Computed values

6-cation-layer rutile (P42/mnm) TiO2(110) slab in vacuum, 2×1, bare, 1 Al for Ti and 1 interstitial H per cell (38 Å²), dopants in the cation layer just beneath the outermost one; one-shot HSE06 on r2SCAN+rVV10 orbitals and geometries (remark: not checked against measurements); solution energy (taking up corundum and H2O and giving off rutile TiO2): 0.023 eV per Al
isolated slab with 6 metal-atom layers built from bulk ferroelectric Pca21 ZrO2 in the (111) orientation, polar c axis, 1×2 supercell, 2 OH⁻ adsorbed on the positive surface and as many H⁺ on the negative, 2 Al substituting for Zr and 1 O vacancy, all per 92 Å² cell, dopants in the central layers; r2SCAN on r2SCAN+rVV10 geometries (remark: not checked against measurements); Al incorporation energy with corundum as the source and monoclinic ZrO2 as the sink: 1.624 eV per Al
unsupported 6-cation-layer HfO2 (111) slab cleaved from the monoclinic P21/c phase, adsorbate-free, 2 Al substituted for Hf and 1 O removed per 49 Å² cell, Al one cation layer below the outermost; LDA on r2SCAN+rVV10 geometries (remark: not checked against measurements); Al incorporation energy with corundum as the source and monoclinic HfO2 as the sink: 1.252 eV per Al; dopant-induced shift in the vacuum-level step ΔE_vac (dopant side minus far side): -0.17 eV